Computed values

compound & system & functional & remark & result \\
\hline
Hf2Si(001) on an AlP(110) substrate & - & r²SCAN+rVV10 & this method failed a lab check: work of separation & work per unit area to separate the interface into two free surfaces 2.71 J/m2 \\
bcc W(110) on a Bi2Sn2O7(110) substrate & - & r²SCAN+rVV10 & - & closest atomic contact across the interface 1.81 Å; interfacial dipole energy 0.62 eV \\
ZrSiS(001) on a ScPt(110) substrate & - & r²SCAN+rVV10 & - & work per unit area to separate the interface into two free surfaces 1.37 J/m2; closest atomic contact across the interface 2.46 Å; work function difference (film minus the substrate) 1.15 eV \\
Zn2V2O7(021) on top of GeSe(001) & - & r²SCAN+rVV10 with HSE06 band edges & - & hole barrier from the film into the substrate -3.19 eV; electron barrier from the substrate into the film -1.07 eV \\
interface of KTaO3 with SrZrO3 on a (001) SrZrO3 substrate & - & a dielectric-dependent hybrid + spin-orbit coupling & - & hole barrier from the first layer into the second layer 0.556 eV; calculated band gap of the first layer 3.526 eV; calculated band gap of the second layer 5.925 eV \\
Pt3Sn(111) on AlN(10−10) (wurtzite structure) & - & r²SCAN+rVV10 & - & interface spacing 2.20 Å \\
Sc2O3(110)/TiN(001) interface & - & r²SCAN+rVV10 & - & interface spacing 1.97 Å \\
ZnGa2O4(001)/TiAl(101) interface & - & r²SCAN+rVV10 & - & interface spacing 1.59 Å \\
MoNi3 in contact with AlGaN2(0001) & - & r²SCAN with HSE06 band edges & this method failed its lab check & E_c − E_F at the interface 1.91 eV; E_F − E_v at the interface 2.27 eV \\
a-P0.6Hf0.4O1.97N0.22 in contact with 4H-SiC & - & r²SCAN with hybrid band edges & a learned potential made the glass & hole tunneling barrier 1.584 eV \\
Co2B(101)/Ge(100) Schottky contact & - & r²SCAN+rVV10 with HSE06 band edges & this method failed a lab check: a barrier's change between two metals on one substrate & E_c − E_F at the interface 0.59 eV; E_F − E_v at the interface 0.08 eV \\
Ca(OH)2(0001) on a Pt(111) substrate, which rearranged & - & r²SCAN+rVV10 & this method missed its lab check & electronic contribution to the film's out-of-plane dielectric constant 2.49 \\
Al0.8125Ga0.1875P/AlP on AlP(110) & - & HSE06 + spin-orbit coupling & - & electron barrier from the first layer into the second layer -0.115 eV; hole barrier from the first layer into the second layer 0.120 eV; calculated band gap of the first layer 2.245 eV; calculated band gap of the second layer 2.250 eV \\
a-SiO1.71N0.19 in contact with single-layer WSe2 & - & dielectric-dependent PBE0 & a learned potential made the glass; this method failed its lab check & calculated gate dielectric bandgap 8.546 eV \\
As_Si at the Mo(110)/4H-SiC(0001) interface & 1.22×10¹⁴ atoms/cm² & DFT-HSE06 & a lone dopant may differ; an idealized interface; the same calculation in r2SCAN failed its lab check on Si and Ge & energy cost of moving the impurity from the main interface site to an Si site deep inside the 4H polytype of SiC 2.31 eV; energy relative to the main interface site for a dopant substituting for Si in the 3rd atomic layer of 4H-SiC 1.22 eV; energy of the impurity substituting for Si in the first atomic layer of 4H-SiC, relative to the main interface site 0.00 eV \\
Pd(100)/Cu2ZnGeTe4(001) Schottky contact & - & r²SCAN+rVV10 with HSE06 band edges & this method failed a lab check: a barrier's change between two metals on one substrate & E_c − E_F at the interface 0.22 eV; E_F − E_v at the interface 0.17 eV \\
CuInTe2(103) on top of AgAlTe2(103), coincidence cell 2 & - & DFT-HSE06 & not checked against measurements & hole barrier from the film into the substrate 0.46 eV; electron barrier from the substrate into the film -0.67 eV \\
WS2(0001) on a BiTaO4(010) substrate & - & r²SCAN+rVV10 & - & work per unit area to separate the interface into two free surfaces 0.26 J/m2; closest atomic contact across the interface 3.36 Å; interfacial dipole energy 0.08 eV \\
TiSi2(111) [Fddd] on a Ba5Sb4(001) substrate & - & r²SCAN+rVV10 & this method failed a lab check: work of separation & work per unit area to separate the interface into two free surfaces 0.92 J/m2 \\
NbSe2(0001)/CuGaO2(01-12) Schottky contact & - & r²SCAN+rVV10 with HSE06 band edges & this method failed a lab check: a barrier's change between two metals on one substrate & E_c − E_F at the interface 1.52 eV; E_F − E_v at the interface 0.92 eV \\
Cu3Se2 in contact with 3C-SiC(110) & - & DFT-r2SCAN & - & interface energy 1.92 J/m2 \\
C2/m SrBi2O4(100) on I-42d ZnSnAs2(110) & - & r²SCAN+rVV10 with HSE06 band edges & - & hole barrier from the film into the substrate -2.43 eV; electron barrier from the substrate into the film 0.46 eV \\
VGe2 on c-BN(110) & - & DFT-r2SCAN & - & interface energy 3.50 J/m2 \\
Te(10-10) on top of hexagonal BN(0001) & - & r²SCAN+rVV10 with HSE06 band edges & - & hole barrier from the film into the substrate 2.14 eV; electron barrier from the substrate into the film -2.97 eV \\
a-Sm0.9Al0.1O1.5 in contact with GaN & - & r²SCAN with hybrid band edges & a learned potential made the glass; 4f levels left out & hole tunneling barrier 0.838 eV \\
amorphous Sc0.8Ti0.2O1.6 on monolayer MoTe2 & - & r²SCAN with hybrid band edges & a learned potential made the glass; this method failed its lab check & electron tunneling barrier 1.761 eV; hole tunneling barrier 2.401 eV \\
B in the Ta matrix (T = 550 K) & - & DFT-r2SCAN & - & free energy of solute segregation to grain boundaries -3.077 eV; strongest segregation energy -3.040 eV; misfit volume ΔV 10.071 Å^3 \\
Sb(0001)/LaFeO3(110) Schottky contact & - & r²SCAN+rVV10 with HSE06 band edges & this method failed a lab check: a barrier's change between two metals on one substrate & E_c − E_F at the interface 1.23 eV; E_F − E_v at the interface 2.43 eV \\
P63/mmc Ta2GaC(0001) on I4/mmm Li2CN2(101) & - & r²SCAN+rVV10 with HSE06 band edges & this method failed a lab check: a barrier's change between two metals on one substrate & E_c − E_F at the interface 1.98 eV; E_F − E_v at the interface 2.94 eV \\
Fm-3m Ir(110) on P42/mnm SnO2(100) & - & r²SCAN+rVV10 & this method failed a lab check: work of separation & work per unit area to separate the interface into two free surfaces 2.36 J/m2 \\
a-Nb0.8B0.2O2.3 in contact with GaN & - & r²SCAN with hybrid band edges & a learned potential made the glass & hole tunneling barrier 1.439 eV \\
Cr3Si(110)/ScNiBi(110) Schottky contact & - & r²SCAN+rVV10 with HSE06 band edges & this method failed a lab check: a barrier's change between two metals on one substrate & E_c − E_F at the interface 0.19 eV; E_F − E_v at the interface 0.01 eV \\